Computed values

a mean-field microkinetic model on r²SCAN+rVV10//rev-vdW-DF2 (worse than guessing on published processes) run on thermal three-pulse ALD of Rh on Rh(111): Rh(MeCp)(chd) first, O2 second, CH3OH third, doses: 10 Pa for 2 s then 100 Pa for 10 s then 100 Pa for 10 s, with 5 s purges, chd: 1,3-cyclohexadiene (remark: this model missed its lab check; the model has no sink for the precursor's carbon, so any that stays limits growth; the slab's lower magnetic state isn't used; self-limited growth) finished: net growth per cycle (GPC) of Rh at 300 °C = 3.1 atoms/nm², net growth per cycle (GPC) of Rh at 400 °C = 2.1 atoms/nm²